Simulation summary

crystal; space group; functional; mean interatomic distance between sulfur and its 9 nearest neighbouring atoms [angstrom]; mean interatomic distance between selenium and its 9 nearest neighbouring atoms [angstrom]
ordered RbKSe0.75S0.25; No. 6; DFT-HSE06; 3.427; 3.481
ordered RbKSe0.25S0.75; No. 6; DFT-HSE06; 3.392; 3.448